{"formula": "HfSe2", "sg": "P2_1/c", "xc": "DFT (PBEsol)", "formation enthalpy [eV atom⁻¹]": -1.21}